DFT results

r2SCAN+SOC run on LuAuSi(112̄0) surface in #187, 6.4 Å thick (remark: doubtful) finished: density of states N(E) averaged over approximately E_F ± 0.2 eV = 0.350 states/eV per atom
r2SCAN+SOC run on TiAu8 in I4/mmm, Cu substituting for Au (next to 11 Au and 1 Ti), 1 in 24 finished: density of states N(E) averaged over approximately E_F ± 0.4 eV = 0.631 states/eV per atom
r2SCAN run on lithium oxide (Li₂O) in #136, (001) surface, 12.2 Å thick finished: electron affinity χ = 1.42 eV
r2SCAN run on NbPd3Zn2 in P4/mmm finished: cell parameter a = 2.853 Å, c-axis lattice parameter = 10.78 Å, D_calc = 10.27 g/cm^3, average nearest-neighbour interatomic distance = 2.669 Å, shortest nearest-neighbor distance = 2.633 Å